Ca15Al4Sb6Te12 (space group C2/m)
functional: r2SCAN+rVV10
density: 4.30 g cm⁻³
energy relative to competing phases: 30 meV/atom
cohesive energy (E_coh): 4.01 eV atom⁻¹

rhombohedral CaGd3Tb4N8 (space group No. 166)
functional: r2SCAN
density: 8.63 g cm⁻³
energy relative to competing phases: 30 meV/atom
density of states at the Fermi energy: 0.32 per eV per atom

rhombohedral K4MgBr6 (space group No. 167)
functional: r2SCAN+rVV10
density: 3.15 g cm⁻³
energy relative to competing phases: 0 meV/atom
cohesive energy (E_coh): 3.22 eV atom⁻¹

InGaAs2 (space group I-42d)
functional: r2SCAN
density: 5.45 g cm⁻³
energy relative to competing phases: 9 meV/atom
cohesive energy (E_coh): 3.16 eV atom⁻¹